{"compound": "Ba2SrTiSn2O9", "space_group": "P-3m1", "method": "LDA+U", "remark": "doubtful: the cell and its end members may not have kept one structure", "excess enthalpy over a mechanical mixture of P-3m1 Ba3TiSn2O9 and P-3m1 Sr3TiSn2O9 [meV per atom]": 3.073}